DFT results

r²SCAN+U+rVV10 gives RbKFeCl4 (space group P21, No. 4) a Fe–Cl nearest-neighbor distance of 2.30 Å, a K–Cl nearest-neighbor distance of 3.14 Å and a Rb–Cl nearest-neighbor distance of 3.27 Å. r²SCAN+rVV10 predicts that CoCrTe2 (space group P21/c, No. 14) has a closest Co–Co contact distance of 2.34 Å, a Co–Te nearest-neighbor distance of 2.56 Å and a Co–Cr nearest-neighbor distance of 2.71 Å. r²SCAN gives Y2TaPt4Ga3 (space group P-4m2, No. 115) a spontaneous magnetization of 0.039 T and a spin polarization P at the Fermi energy of 4 %. r²SCAN gives UCoGe (space group P63/mmc, No. 194) a worst-axis resistivity scaling figure of merit ρ0 × λ of 58.4 ×10⁻¹⁶ Ω m² and a transport spin polarization Pt of 78 %.